HSE06-D3(BJ)//r2SCAN+rVV10 predicts that the reaction SnH4(g) + H* → SnH3* + H2(g) (exchange with a surface group; the two bonds swap partners) at a surface Ge atom on Ge(111)-H surface (1.25 nm² cell) (remark: not checked against measurements) has an activation barrier (from the adsorbed state) of 1.70 eV, a transition-state energy (relative to the separated reactants) of 1.43 eV and an overall barrier (largest rise from any state to a later one, desorption included) of 1.70 eV.
rev-vdW-DF2//r2SCAN+rVV10 predicts that the etch step *WBr2 + *Br → WBr3(g) (the W is an adatom, and takes Br from the terrace) on W(110) with a terrace Br density of 0.9 per nm² (1.13 nm² cell) (remark: not checked against measurements) has an activation barrier of 1.32 eV and a reverse barrier (from the adsorbed products) of 0.26 eV.